Simulation summary

NiSeO3(100) slab (space group Pnma), 11.7 Å thick film by DFT-PBEsol (remark: not the ground state) => largest atomic spin magnetic moment 1.584 μ_B
NpSeO5 (space group P21/m), two-dimensional (2D) nanosheet, 1 monolayer by HSE06+D3(BJ) => largest atomic spin magnetic moment 0.817 μ_B
Cu3Nb2O8(001) slab (space group P-1), 5.8 Å thick film by DFT (r2SCAN) (remark: not the ground state) => largest atomic spin magnetic moment 0.669 μ_B
Ca2Al2O5 (space group Ima2), W substituting for Al (4-fold site), 1 in 8 by hybrid DFT (HSE06) (remark: doubtful: two programs disagree under PBEsol) => largest atomic spin magnetic moment 0.426 μ_B
MgMnBi2S4Cl2(010) slab (space group C2/m), 5.7 Å thick film by r2SCAN+rVV10 (remark: not the ground state) => largest atomic spin magnetic moment 4.484 μ_B
perovskite NaCoF3(100) slab, 8.4 Å thick film by DFT (r2SCAN) (remark: not the ground state) => largest atomic spin magnetic moment 2.696 μ_B
Pr2O2S(11-20) slab (space group P-3m1), 3.9 Å thick film by HISS => largest atomic spin magnetic moment 1.852 μ_B
Mg4Ag8Ga4OF27 (space group Pm) by DFT (r2SCAN) => largest atomic spin magnetic moment 0.352 μ_B
AgMnSnSe4 (space group Imma) by hybrid DFT (HSE06) => largest atomic spin magnetic moment 3.931 μ_B
IrF4(100) slab (space group Fdd2), 11.7 Å thick film by DFT (r2SCAN) => largest atomic spin magnetic moment 1.423 μ_B
BaLaFeO4 (space group I4mm), (100) surface, 7.5 Å film by HISS => largest atomic spin magnetic moment 4.184 μ_B
PbMnBr4 (space group P2/m), two-dimensional (2D) nanosheet, N = 2 layers by rVV10 => largest atomic spin magnetic moment 4.527 μ_B
Ba3Tm2O5Cl2 (space group I4/mmm) by DFT-PBEsol => largest atomic spin magnetic moment 1.814 μ_B
RuTlF6(11-20) slab (space group R-3m), 11.5 Å thick film by DFT-PBEsol => largest atomic spin magnetic moment 2.074 μ_B
α-Ga2O3 (space group R-3c), point defect W_Ga, 1/16 substitution by DFT (r2SCAN) (remark: doubtful) => largest atomic spin magnetic moment 1.621 μ_B
TlCrOsO6(11-20) slab (space group P312), 5.1 Å thick film by HISS => largest atomic spin magnetic moment 0.968 μ_B
V2CdBr6 (space group C2/m) by r2SCAN+D3(BJ) => largest atomic spin magnetic moment 2.671 μ_B
LiUN2(001) slab (space group I41/amd), 8.3 Å thick film by DFT (r2SCAN) => largest atomic spin magnetic moment 1.099 μ_B
CsMnVCl6(11-20) slab (space group P312), 9.5 Å thick film by DFT (r2SCAN) => largest atomic spin magnetic moment 4.568 μ_B
LaRuSbO6(11-20) slab (space group P312), 10.5 Å thick film by DFT-PBEsol => largest atomic spin magnetic moment 1.026 μ_B
Ba2P7I (space group P21/m), neutral point defect V_Ba (next to 1 I and 10 P), cell size N_atoms = 40 by r2SCAN+D4 => largest atomic spin magnetic moment 0.113 μ_B
Ag2FeGeSe4 (space group Pm) by DFT-PBEsol (remark: doubtful: it relaxed to a cell whose proportions differ from the given one's by over 8%) => largest atomic spin magnetic moment 3.006 μ_B
RbKMnF6 (space group F-43m) by TASK => largest atomic spin magnetic moment 2.962 μ_B
ScVO3 (space group Pnma) by DFT (r2SCAN) => largest atomic spin magnetic moment 1.591 μ_B